DFT results

amorphous In-Ga-Zn-O (In:Ga:Zn = 1:2:1), O atom (bonded to 1 In, 1 Ga and 2 Zn; 3.50 Å from the defect) at an O vacancy (charge +2; the missing O was bonded to 2 Ga and 1 Zn; nearest metals Zn at 2.2 Å, Ga at 2.3 Å, Ga at 2.6 Å, Zn at 3.3 Å and Zn at 3.5 Å) / HSE06 on r2SCAN geometries (remark: such values missed their lab check; a learned potential made the glass; the sign means little, as η is near 1) / quadrupole coupling C_Q of ¹⁷O: 1.94 MHz
non-crystalline SiO2 with 4.1 surface OH groups per square nanometer, reaction [C4H9O3P]H* + Hf(OtBu)4 → [C4H9O3P]Hf(OtBu)3* + tBuOH (Hf(OtBu)4 = tetrakis(tert-butoxo)hafnium) at a full inhibitor layer of butylphosphonic acid (bound by BuPO3H2 + OH* → PC4H10O3* + H2O; 3.4 per nm²), 1.45 nm² supercell, gas pressure 10 Pa / transition-state theory on rev-vdW-DF2//r2SCAN+rVV10 (remark: not checked against measurements; a chelated product may be lower; crowded by its periodic images; from a constrained structure, not a true saddle; one patch of a glass that a learned potential made; the slab has a lower form; the top may be a constrained point on the way into the layer; with estimated vibrations) / log10 of the net rate per site in s⁻¹, ignoring competing reactions (150 °C): -7.8 / log10 of the net rate per site in s⁻¹, ignoring competing reactions (250 °C): -7.9 / log10 of the net rate per site in s⁻¹, ignoring competing reactions (350 °C): -8.0
amorphous Ga2O3, O atom (bonded to 3 Ga; 2.61 Å from the defect) at an O vacancy holding two H (charge +2; as one H on metal and a hydroxyl; the missing O was bonded to 3 Ga; nearest metals Ga at 1.8 Å, Ga at 1.8 Å, Ga at 2.6 Å, Ga at 3.1 Å and Ga at 3.5 Å) / LAK on r2SCAN geometries (remark: such values missed their lab check; a learned potential made the glass) / quadrupole coupling C_Q of ¹⁷O: 6.27 MHz
Si(111), with one H on each top Si atom, after adsorbing 2.6 HCl per nm², 1.15 nm² cell / r2SCAN+rVV10 (remark: a rebuilt layer, which a real surface needn't reach) / mean Bader charge (added H bonded to 1 Si): -0.67 e / mean H-Si bond length (added H bonded to 1 Si): 1.490 Å
splitting of adsorbed CH2CCH into adsorbed CHCCH and one hydrogen adatom on the silicon-terminated (10-11) plane of hexagonal MoSi2 / RPBE//rev-vdW-DF2 (remark: not checked against measurements) / reaction energy (each species adsorbed separately): -0.11 eV
aqueous cleavage of the Si-H bond of SiH(SiH3)2-H (a cluster model of silicon) by HF2⁻ with NH4⁺, reactants plus 3 explicit H2O, preformed etchant complex conc. 1 M, associative mechanism / r2SCAN-D4/SMD//B3LYP-D4 (remark: this method missed its lab check) / Gibbs energy of the reactant complex relative to the separated reactants (25 °C): 29.9 kJ/mol / Gibbs energy of the first transition state relative to the separated reactants (Si-F forms and 2 H transfers, 25 °C): 73.1 kJ/mol / Gibbs energy of the intermediate relative to the separated reactants (adduct, 25 °C): 66.8 kJ/mol / Gibbs energy of the second transition state relative to the separated reactants (Si-H breaks and H transfer, 25 °C): 75.0 kJ/mol / Gibbs energy of the product complex relative to the separated reactants (25 °C): -31.9 kJ/mol
NiSi in Pnma, orthorhombic, B interstitial migration, fastest direction: [100] / RPBE + harmonic transition-state theory on rescaled r2SCAN geometries and vibrations (remark: not checked against measurements; a lower path may have been missed; most of the impurity would be trapped at vacancies, so a measured diffusivity would be lower) / log10 of the diffusivity in m²/s (100 °C): -16.7 / log10 of the diffusivity in m²/s (400 °C): -11.9 / log10 of the diffusivity in m²/s (800 °C): -9.8 / activation energy of diffusion (Arrhenius slope at 400 °C): 0.78 eV / log10 of the diffusion prefactor D0 in m²/s (400 °C): -6.1
gaseous Ru(C2H4)(CO)3, name: tricarbonyl(ethylene)ruthenium / ωB97X-D3(BJ) / zero-point energy: 2.164 eV